Simulation summary

With transition-state theory on ωB97M-V//r2SCAN+rVV10, we obtain for the reaction O-H* + Mo(NtBu)2(NMe2)2 → O-Mo(NtBu)2(NMe2)* + HNMe2 (Mo(NtBu)2(NMe2)2 = bis(tert-butylimido)bis(dimethylamido)molybdenum) on SiOCH model surface of methylated a-SiO$_{2}$ (2.8 Si-CH$_{3}$/nm², 1.4 OH/nm²) (1.45 nm² cell, gas at 10 Pa) (remark: r2SCAN+rVV10 missed its lab check on sticking probabilities; one patch of a glass that a learned potential made; the slab may have a lower form) a log10 of the net rate per site in s⁻¹ at 150 °C, ignoring competing reactions of 4.1, a log10 of the net rate per site in s⁻¹ at 250 °C, ignoring competing reactions of 3.8, a log10 of the net rate per site in s⁻¹ at 350 °C, ignoring competing reactions of 2.8 and a log10 of the net rate per site in s⁻¹ at 450 °C, ignoring competing reactions of 2.0.